According to r²SCAN+rVV10, Pm-3m SrZrO3(110) on Fm-3m RbI(110) has a work of separation W_sep of 0.562 J m⁻², a shortest nearest-neighbour distance across the interface of 2.82 Å and an interface dipole Δ of 0.556 eV.

According to r²SCAN+rVV10, body-centered tetragonal In(001) on top of orthorhombic TiSi(210) has a work of separation W_sep of 1.46 J m⁻², a shortest nearest-neighbour distance across the interface of 2.71 Å and a contact potential across the interface of -0.479 eV.

At the r²SCAN+rVV10 with HSE06 band edges level, the corundum-type Mg4Nb2O9(0001)/tetragonal SnO(001) heterojunction shows a valence-band edge of Mg4Nb2O9 above that of SnO of -2.68 eV and a conduction-band edge of Mg4Nb2O9 above that of SnO of 2.33 eV.

At the r²SCAN+rVV10 level, MoSi2N4 on In2Se3-oct shows a binding energy Eb of 16.4 meV/Å^2, a separation between the two sheets of 3.42 Å and an interface dipole Δ of -0.295 eV.

According to r²SCAN+rVV10, hexagonal YB2(11-20) on top of cubic MgAl2O4(110) (remark: this method failed a lab check: work of separation) has a work of separation W_sep of 2.05 J m⁻².

According to r²SCAN+DMFT at 600 K, VSbO4 (space group I41md) (double counting: following, kelvin: 600) has a minimum of the magnetic-ion character at the VBM and at the CBM (DMFT, 0 if gapless or if the gap is set by a wide band) of 71 %.

At the r²SCAN+rVV10 level, tetragonal Sn(100) on top of rhombohedral CuRhO2(01-12) shows a shortest nearest-neighbour distance across the interface of 2.19 Å and an interface dipole Δ of -0.750 eV.

According to r²SCAN+rVV10 with HSE06 band edges, cubic AuZn(100)/tetragonal Ba2HfS4(001) (remark: this method failed a lab check: a barrier's change between two metals on one substrate) has an Ec − EF at the interface of -0.365 eV and an EF − Ev at the interface of 1.99 eV.